First-principles data

formula	space group	system	method	remark	result
Ca2LaNiSr	#123	neutral Ca vacancy (V_Ca), 30-atom host supercell, chemical potentials taken from the elemental phases	SOGGA	doubtful: it includes the strain energy of another functional's geometry	formation energy 1.32 eV
Ta2N	P-31m	-	PBEsol	-	density of states within about 0.4 eV of the Fermi level 0.364 states/eV per atom